Calculated properties

When PdSeS [P3m1] is calculated with optB88-vdW, the electronic density of states near the Fermi level (within about 0.4 eV) is 0.370 states/eV per atom.

We ran v2-sregTM on Bi_Mg in cubic magnesium fluorotitanate (MgTiF₆) [Fm3̄m] (1 of 4 replaced) and found that its net spin magnetic moment per cell is 1 Bohr magnetons and its maximum spin magnetic moment on a single atom is 0.305 Bohr magnetons.